Li2B2S7 (C2/c) was studied in r²SCAN shifted to the HSE06 gap, where its refractive index at long wavelengths equals 2.19, its electronic permittivity equals 4.78, its refractive index at 589 nm equals 2.27, its birefringence at long wavelengths equals 0.274, its birefringence at 589 nm equals 0.318 and its Abbe number equals 18.
Within r²SCAN+rVV10, SrAl2Se4 (Cccm) is found to have a formation energy of -1.47 eV/atom.